wurtzite gallium nitride (space group No. 186), Fe incorporated on the Ga sublattice adjacent to a N vacancy defect, μ_tot(q = +3) = 5 μB, μ_tot(q = +2) = 4 μB, q = +2 in a metastable atomic configuration
functional: DFT (r2SCAN)
remark: one charge would lose its carrier to a band; from an extrapolated curve; such barriers missed their lab check, and real ones can be far lower
classical capture barrier from the configuration-coordinate curves (electron capture at charge +3): 1.63 eV
Marcus capture barrier (electron capture at charge +3): 0.99 eV
Marcus capture barrier (hole capture at charge +2): 0.42 eV

monoclinic HfO2 (space group P21/c), Lu on Hf's site next to a vacancy of O, on the O site with 3 Hf neighbours at a mean 2.08 Å, net spin 0 μB at charge +1 and 1 μB at charge 0, in a metastable form at charge 0
functional: DFT (r2SCAN)
remark: the host also self-traps holes; such barriers missed their lab check, and real ones can be far lower
classical capture barrier from the configuration-coordinate curves (hole capture at charge 0): 0.94 eV
Marcus capture barrier (hole capture at charge 0): 0.76 eV